Simulation summary

PBE+D3(BJ) predicts that a sheet of NbS2 (niobium(IV) sulfide) (two layers, parallel, S over Nb) has a lattice parameter a of 3.305 Å, a mean nearest-neighbour (NN) spacing of 2.468 Å, a thickness excluding van der Waals radii of 9.066 Å and a distance between the centres of the two layers of 5.930 Å.